Simulation summary

| Formula | Symmetry | Case | Method | Ba vacancy migration barrier from a machine-learned potential [eV] | MLIP migration energy for three-dimensional vacancy-mediated Ba diffusion [eV] |
|---|---|---|---|---|---|
| cubic Ba2NiTcO6 | Fm-3m | ion: Ba, by: vacancy | the learned potential PET-OMat (on structures that it relaxed and DFT didn't) | 4.42 | 4.42 |